First-principles data

With r2SCAN+rVV10, we obtain for a short-circuited metal-insulator-metal stack (metal: Ag(111), insulator: wurtzite ZnO(0001)) (8 cation planes thick, fcc Ag strained to fit the film, abrupt single-domain model, at the interface that the polarization points toward) (remark: not checked against measurements) an areal density of contacts from the film's Zn to the electrode's Ag of 25.9 per nm², a shortest length of contacts from the film's Zn to the electrode's Ag of 2.64 Å and a mean length of contacts from the film's Zn to the electrode's Ag of 2.77 Å.